amorphous SiO$_{2}$ with 4.1 OH per 100 Å² of surface, dicarbonyl(methylcyclopentadienyl)(nitrosyl)molybdenum adsorbed, 1.45 nm² supercell by transition-state theory on optB88-vdW//r2SCAN+rVV10 (remark: not checked against measurements; one patch of a glass that a learned potential made; the slab has a lower form) → Arrhenius activation energy of molecular desorption (250 °C) 1.30 eV, log10 of the rate constant of molecular desorption in s⁻¹ (150 °C) 3.7, log10 of the rate constant of molecular desorption in s⁻¹ (250 °C) 6.7, log10 of the rate constant of molecular desorption in s⁻¹ (350 °C) 8.7, log10 of the rate constant of molecular desorption in s⁻¹ (450 °C) 10.1